Calculated properties

* intermediate in the aqueous cleavage of the Si-Cl bond of Si(SiH3)3-Cl (a cluster model of silicon after a halogen's etch) by HF, 6 further explicit waters, etchant at 1 mol/L, associative path; at this point: adduct: ωB97M-V/SMD//B3LYP-D4 Si-Cl Wiberg bond order (bond to the leaving group) 0.31, intrinsic atomic orbital charge on the central Si 0.43 e, intrinsic atomic orbital charge on the leaving Cl -0.67 e, Si-F Wiberg bond order (new bond) 0.41